Calculated properties

[r2SCAN+U] SrNi2(PO4)2·2H2O in No. 12: net magnetic moment μ = 0.00 μB/atom
[r2SCAN+rVV10] Cu2Cr5Se8 in P-3m1: net magnetic moment μ = 1.07 μB/atom
[GGA-PBE] EuMnSi in No. 62: V/N = 19.0 Å³/atom
[GGA-PBE] cesium hexafluorozirconate (Cs2ZrF6) in No. 224: net magnetic moment μ = 0.00 μB/atom
[GGA-PBE] MnP2 in Pnnm: crystal density = 4.84 g/cc, energy of cohesion = 4.08 eV/atom, DOS at EF = 0.43 per eV per atom
[r²SCAN] RuOsTe4 in P21/c: shear elastic modulus = 91.5 GPa, Young's modulus E = 222 GPa
[HSE] rock-salt KBr in Fm-3m: computed Eg (direct) = 5.68 eV [observed: band gap 7.5 eV]
[r²SCAN] Pr2Mg5Bi5 in R-3m (remark: 4f moments left out): net magnetic moment μ = 0.00 μB/atom
[r²SCAN] La3Ni4Ge4 in No. 71: ΔEf = -0.74 eV/atom
[r²SCAN] Cs2Ga2GeSb4 in No. 72: ΔEf = -0.36 eV/atom
[r2SCAN+rVV10] Ag2Mn3Te4 in No. 121: crystal density = 5.74 g/cc, energy of cohesion = 3.34 eV/atom
[r2SCAN+rVV10] Tl2ReO2F4 in C2/m: ΔEf = -2.01 eV/atom
[r2SCAN+rVV10] Cs2NaYBi2 in P-4m2: net magnetic moment μ = 0.00 μB/atom
[HSE] LuThO2N in No. 156: ΔEf = -2.94 eV/atom
[r²SCAN] Sr2LuNbO6 in No. 14: incompressibility = 154 GPa
[HSE06+D3] Rb2GeBr6 in No. 225: V/N = 30.5 Å³/atom
[r²SCAN] Ca2Cu2Ga in No. 71: crystal density = 4.49 g/cc, energy above the convex hull of competing phases = -12 meV per atom, energy of cohesion = 3.26 eV/atom, DOS at EF = 0.419 per eV per atom
[r2SCAN+rVV10] Ba2CdPb in Fm-3m: computed band gap Eg = 0.00 eV
[r²SCAN] LaAsTe in Pnma: crystal density = 6.53 g/cc, energy above the convex hull of competing phases = -45 meV per atom, energy of cohesion = 4.53 eV/atom
[r²SCAN] MgAl2Se4 in No. 166: ΔEf = -1.14 eV/atom
[r²SCAN] double perovskite Ca2GaTaO6: V/N = 11.5 Å³/atom
[GGA-PBE] ZrTi5Sb2 in P-4m2: shear elastic modulus = 26 GPa, Young's modulus E = 74 GPa
[r²SCAN] ZrNi4Te in No. 216: ΔEf = -0.19 eV/atom
[r²SCAN] Ca2Ni3Zn14 in No. 166: computed band gap Eg = 0.00 eV
[HSE] TlCuAu2S2 in No. 12: V/N = 26.9 Å³/atom
[r²SCAN] RbTl2AlF6 in No. 225: V/N = 17.4 Å³/atom
[r²SCAN] Cd2Re6O3N9 in No. 146: V/N = 12.6 Å³/atom
[r2SCAN+U+rVV10] Mn7S2Cl10 in No. 10: computed Eg (direct) = 3.07 eV
[r²SCAN] PdAg2Bi3 in P63/mcm: net magnetic moment μ = 0.00 μB/atom
[r2SCAN+rVV10] CsCd2Se3 in No. 1: computed band gap Eg = 1.65 eV
[HSE] Ca2RhNbO6 in No. 14: computed band gap Eg = 1.26 eV
[r2SCAN+rVV10] Ga2SO2F4(SO4)2 in No. 1: V/N = 12.6 Å³/atom